Calculated properties

SOGGA run on Ti6WIr5 (No. 65) finished: near-Fermi-level density of states (DOS, window half-width ≈ 0.4 eV) = 0.857 states/eV per atom
GGA-PBEsol run on Ba3Ca, (110) film, thickness ≈ 14 Å, Sr substituted for the outermost Ba finished: average nearest-neighbor distance ⟨dNN⟩ = 3.898 Å, vertical distance between the top and bottom atoms = 9.831 Å, distance from a substituted site to the nearest host atom in the film = 3.839 Å
optB86b-vdW run on La3Cu (No. 62) finished: near-Fermi-level density of states (DOS, window half-width ≈ 0.4 eV) = 1.353 states/eV per atom
r2SCAN+SOC run on β-MoGe2 (I4/mmm), Pb substituting for Mo, 20% Pb finished: near-Fermi-level density of states (DOS, window half-width ≈ 0.4 eV) = 0.413 states/eV per atom
GGA-PBEsol run on Ga7Te10 (No. 155), Cu atom occupying a Ga lattice site (site 2 of 3), 1 of 14 replaced finished: energy of substitution = 0.54 eV
HSE06+D3 run on TiSn2S6 (No. 162), sheet, layer count 2 finished: average nearest-neighbor distance ⟨dNN⟩ = 2.457 Å, vertical distance between the top and bottom atoms = 8.865 Å, average interlayer distance d = 6.009 Å
GGA-PBEsol run on AgBC4N4 (P-43m), Pt substituting for Ag, 1 in 4 finished: avg. dopant–NN distance (4 neighbors) = 2.037 Å, volume change per atom = -4.052 %
LAK run on HfW2TiO8 (No. 35) finished: near-Fermi-level density of states (DOS, window half-width ≈ 0.4 eV) = 0.282 states/eV per atom
HSE run on ScAlN2 (No. 129), (101) surface, 11.5 Å thin film finished: computed Eg (direct) = 0.807 eV
MACE-MPA-0 (machine-learned potential) run on Sn2GeSi3N8 (No. 8), S atom occupying a N lattice site (site 1 of 6), 1 of 16 replaced finished: energy of substitution = 1.58 eV
HSE run on Au5Cu (P-62m), (10-10) surface, 8.5 Å film finished: computed Eg = 0.00 eV
SevenNet-l3i5 (machine-learned potential) run on La2YIn3Se4S2 (No. 2) finished: volume = 30.7 Å³ per atom